crystal, system, functional, remark, result
Pca2₁ ZrO2 with 12.5% Ga on cation sites and 6.25% F on anion sites, "stress-free, one quasi-random Zr28Ga4O60F4 cell, single domain, axis 1 the long one and 3 along the polarization as counted from fluorite", DFT (LDA), not checked against measurements, piezoelectric constant e31 -1.72 C/m²; piezoelectric constant e32 -2.70 C/m²; piezoelectric constant e15 -0.08 C/m²; piezoelectric constant e24 0.97 C/m²
gas-phase dissociative ionization e⁻ + SnCl4(OMe2) → SnCl3(OMe2)⁺ + Cl + 2 e⁻, -, PBE0-D3(BJ)//ωB97X-D3(BJ), not checked against measurements, thermochemical threshold energy at 0 K 10.35 eV